r2SCAN predicts that Sc-substituted GaAs (F-43m, Ga-site dopant fraction 6.25%, dopant concentration 1.4×10²¹ cm⁻³) (periodic array of neutral dopants, at the undoped r2SCAN lattice, no spin-orbit coupling) (remark: not checked against measurements) has an average energy of the resonant Sc d level in the conduction band (VBM = 0) of 2.48 eV, a bottom of the Sc d level in the conduction band, measured from the valence band maximum of 1.60 eV, an upper edge of the scandium d resonance in the conduction band with respect to the valence-band maximum of 4.24 eV, a filling fraction of the Sc d band within the conduction band of 0.0 % and a Sc-projected weight of the Sc d resonance in the conduction band of 46 %.